With rev-vdW-DF2, we obtain for SiH2(NHtBu)2 adsorbed on bare cubic TaN(100), distorted (molecular adsorption, coverage 0.65 nm⁻²) (remark: the thin slab distorts; the surface is metastable, as it has a lower form) a d$_{min}$(Si_ads-N_surf) of 1.75 angstrom. With ωB97M-V/SMD//B3LYP-D4, we obtain for the aqueous oxidation of the Si-Si bond of SiH(OSiH3)2-SiH3 (a cluster model of silicon's native oxide) by H2O2 (3 further explicit waters, etchant at 1 mol/L, multistep oxidation) (remark: this method missed its lab check) a free energy of the pre-reaction complex with respect to the isolated reactants at 25 °C of 34.0 kJ mol⁻¹, a G$_{rel}$ of the intermediate (adduct, 25 °C, separated reactants as reference) of 69.4 kJ mol⁻¹, a Gibbs free energy of TS2 (Si–O formation, Si–Si and O–O cleavage, H transfer) relative to the separated reactants at 25 °C of 107.0 kJ mol⁻¹ and a G(product complex) − G(separated reactants) at 25 °C of -518.9 kJ mol⁻¹. Calculations on the gas-phase ion-pair formation e⁻ + TeH(tBu) → TeH⁻ + tBu⁺ + e⁻ with ωB97M-V//ωB97X-D3(BJ) (remark: not checked against measurements) yield a 0 K thermochemical threshold energy of 6.59 eV. With r²SCAN+rVV10//rev-vdW-DF2, we obtain for HCN adsorbed on Co(0001) (remark: the same calculation in rev-vdW-DF2 missed its lab check) a binding energy to the surface (negative if bound) of -2.08 eV and a reaction energy to form it from the gases CH$_{4}$, NH$_{3}$ and H$_{2}$ of 1.50 eV. Calculations on the orthorhombic antipolar polymorph of Hf$_{0.5}$Zr$_{0.5}$O$_{2}$ with Pbca symmetry (in-plane lattice fixed to the polar phase's (111) plane at +3% biaxial strain, most stable orientation of this phase, one Hf$_{16}$Zr$_{16}$O$_{64}$ special quasirandom structure) with HSE06 on r²SCAN+rVV10 geometries (remark: not checked against measurements) yield an energy of the highest filled state with respect to the polar Pca2_1 film's, with the anions as the alignment reference of -0.04 eV and a conduction band minimum relative to that of the polar Pca21 film (aligned at the anions) of -0.26 eV. Calculations on Ni at an interstitial site (Ni$_\text{i}$) in 2H-MoSe$_{2}$ (P6$_{3}$/mmc) with HSE (remark: a lower state may be missing; less sure for a partly filled d or f shell; this method missed its lab check) yield a trap level E$_{t}$ − E$_{v}$ (0/+1) of 0.58 eV and a trap depth E$_{c}$ − E$_{t}$ (0/+1) of 0.84 eV. Calculations on an O atom (bonded to 1 In and 2 Zn; to 2 In and 1 Zn without the defect; 2.63 Å from the defect) at an O vacancy holding one H (charge +1; as H on metal; the missing O was bonded to 1 In, 1 Ga and 1 Zn; nearest metals In at 2.1 Å, Zn at 2.4 Å, Ga at 3.3 Å, In at 3.5 Å and Zn at 3.7 Å) in reduced-density amorphous InGaZnO$_{4}$ (ρ = 5.24 g cm⁻³) with r²SCAN (remark: not checked against measurements; a learned potential made the glass; includes a lasting rearrangement of the glass; without the cell's charged background, about 0.2 eV higher per unit of positive charge; with the core hole its sign may differ) yield an initial-state oxygen 1s core-electron binding energy minus its mean value in the film without defects of -0.05 eV and an O 1s binding energy shift in the initial-state approximation, relative to the same atom without the defect of -0.33 eV. With LAK on r²SCAN geometries, we obtain for an O atom (bonded to 2 Ga at 1.77 to 1.78 Å) in amorphous Ga$_{2}$O$_{3}$ (pristine, quenched model 4) (remark: such values missed their lab check; a learned potential made the glass) a ¹⁷O quadrupole coupling C_Q (eQV_zz/h) of -5.10 MHz. With RPBE//rev-vdW-DF2, we obtain for CO$_{2}$ on CO-precovered Ru(0001) (9.8 CO/nm²) (supercell area of 1.02 nm²) (remark: the same calculation in rev-vdW-DF2 missed its lab check on clean surfaces; it binds differently on the clean surface) a change in adsorption energy relative to the clean surface (positive = weaker binding) of -0.10 eV. Calculations on a Si dangling bond (backed by three Si, a model of the Pb1 centre) (charge 0; spin moment 1 μB; 1.1 Å into the Si from the interface; nearest its centre are Si at 0.0 Å, Si at 2.3 Å and Si at 2.3 Å) in a stack of model 3 of the SiO$_{2}$/Si(001) interface with PBEsol on HSE06 geometries (remark: atoms' shifts narrowly missed their lab check; one small model of the interface) yield a defect-induced initial-state O 1s CLS of a single atom at 3.5 Å from the centre of the defect of 0.03 eV, a defect-induced initial-state Si 2p CLS of a single atom at 3.6 Å from the centre of the defect of 0.03 eV, a defect-induced initial-state Si 2p CLS of a single atom at 3.8 Å from the centre of the defect of -0.01 eV, a mean initial-state Si 2p core-electron binding energy shift (ΔCEBE) induced by the defect on 4 atoms lying 3.9 Å from its centre of 0.00 eV and a defect-induced initial-state O 1s CLS of a single atom at 4.0 Å from the centre of the defect of 0.00 eV. With PW6B95-D3(BJ)//ωB97X-D3(BJ), we obtain for the gas-phase conversion of AlCl3 to Al(NH2NH)Cl2 via protonolysis by N2H4 with release of HCl a ΔH$_{rxn}$ at 298 K of 39.9 kJ mol⁻¹. Calculations on trigonal Li$_{7}$Pb$_{2}$ (P$\bar{3}$m1) (structure optimized with r2SCAN) with r²SCAN + Boltzmann transport with a constant mean free path (remark: not checked against measurements) yield a transverse ordinary magnetoresistance Δρ/ρ$_{0}$ (three-axis mean, B × mean free path = 100 T·nm) of 1.7 %, a transverse ordinary magnetoresistance Δρ/ρ$_{0}$ (three-axis mean, B × mean free path = 1000 T·nm) of 50 %, a three-axis-averaged longitudinal orbital magnetoresistance at Bλ = 100 T·nm of 0.60 % and a three-axis-averaged longitudinal orbital magnetoresistance at Bλ = 1000 T·nm of 11 %.